At the HISS level, a vacancy of Hf in monoclinic HfO2 (space group P21/c) (net spin 1 μB at charge +1 and 0 μB at charge 0) (remark: the same atoms are lower as another defect; such values missed their lab check) shows a spectral width of the emission at T = 0 K (e⁻ capture, initial q = +1) of 0.60 eV. At the DFT-r2SCAN level, Pd on Si's site in α-quartz SiO2 (space group P3221) (net spin 2 μB at charge 0 and 1 μB at charge -1, in a metastable form at charge -1) (remark: the spin is unsure; a lower state was found; such values missed their lab check) shows a spectral width of the emission at T = 0 K (e⁻ capture, initial q = 0) of 0.56 eV and a photoluminescence linewidth at 0 K for recombination of a valence-band hole with the defect in charge state -1 of 0.55 eV. According to DD-r2SCAN, a pair made of a substitutional bismuth atom and a single vacancy (BiSi–VSi) in silicon (Si) (total spin moment of 1 μB in the 0 charge state and 2 μB in the -1 charge state) (remark: the spin is unsure; may be a broken-symmetry spin state; such values missed their lab check) has a spectral width of the emission at T = 0 K (e⁻ capture, initial q = 0) of 0.09 eV and a photoluminescence linewidth at 0 K for recombination of a valence-band hole with the defect in charge state -1 of 0.10 eV. At the DD-r2SCAN level, a silicon vacancy defect (VSi) in 4H-silicon carbide (at the h site of Si, total magnetic moment 2 μ_B for q = 0 and 3 μ_B for q = -1, metastable configuration for q = 0) (remark: may be a broken-symmetry spin state; such values missed their lab check) shows a spectral width of the emission at T = 0 K (e⁻ capture, initial q = 0) of 0.33 eV and a photoluminescence linewidth at 0 K for recombination of a valence-band hole with the defect in charge state -1 of 0.32 eV. According to DFT-HSE06, the nitrogen self-interstitial (N_i) in β-silicon nitride (total spin moment of 0 μB in the +1 charge state and 1 μB in the 0 charge state) (remark: such values missed their lab check) has a spectral width of the emission at T = 0 K (e⁻ capture, initial q = +1) of 0.73 eV. At the DD-r2SCAN level, a gallium-on-nitrogen antisite (GaN) in gallium nitride (GaN) (total spin moment of 2 μB in the 0 charge state and 1 μB in the -1 charge state) (remark: such values missed their lab check) shows a photoluminescence linewidth at 0 K for recombination of a valence-band hole with the defect in charge state -1 of 0.38 eV. According to DD-r2SCAN, a gallium vacancy defect (VGa) in β-gallium(III) oxide (at the Ga site with 4 O neighbors (average distance 1.84 Å), spin moment 2 μB in the -1 charge state and 1 μB in the -2 charge state, with the -2 charge state in a metastable structure) (remark: one charge is never the lowest (negative U); such values missed their lab check) has a spectral width of the emission at T = 0 K (e⁻ capture, initial q = -1) of 0.59 eV. At the DD-r2SCAN level, Ru on Al's site in alpha-Al2O3 (space group R-3c) (net spin 1 μB at charge 0 and 0 μB at charge -1) (remark: such values missed their lab check) shows a spectral width of the emission at T = 0 K (e⁻ capture, initial q = 0) of 0.73 eV and a photoluminescence linewidth at 0 K for recombination of a valence-band hole with the defect in charge state -1 of 0.75 eV. At the HISS level, germanium at the zirconium position (GeZr) in baddeleyite (zirconium dioxide) (total spin moment of 1 μB in the +1 charge state and 0 μB in the 0 charge state) (remark: such values missed their lab check) shows a spectral width of the emission at T = 0 K (e⁻ capture, initial q = +1) of 0.60 eV.